Calculations on Sr2CaAgN (P4/mmm) with r2SCAN+rVV10 yield a mean net atomic charge of Sr from Bader analysis of 1.28 e, a mean net atomic charge of Ca from Bader analysis of 1.31 e, a mean net atomic charge of Ag from Bader analysis of -1.82 e and a mean net atomic charge of N from Bader analysis of -2.05 e.

With r²SCAN, we obtain for NiRuRh (Imm2) a mean net atomic charge of Ni from Bader analysis of 0.09 e, a mean net atomic charge of Ru from Bader analysis of 0.10 e and a mean net atomic charge of Rh from Bader analysis of -0.18 e.

Calculations on cesium cerium chromium selenide (Cs$_{2}$Ce$_{2}$CrSe$_{6}$) (#12) with r2SCAN+rVV10 yield a mean net atomic charge of Cs from Bader analysis of 0.80 e, a mean net atomic charge of Ce from Bader analysis of 1.84 e, a mean net atomic charge of Cr from Bader analysis of 1.30 e and a mean net atomic charge of Se from Bader analysis of -1.10 e.

Calculations on ordered Hf$_{0.75}$Ti$_{0.25}$Sb$_{0.5}$As$_{0.5}$ (#156) with r²SCAN yield a mean net atomic charge of Hf from Bader analysis of 1.59 e, a mean net atomic charge of Ti from Bader analysis of 1.37 e, a mean net atomic charge of Sb from Bader analysis of -1.29 e and a mean net atomic charge of As from Bader analysis of -1.78 e.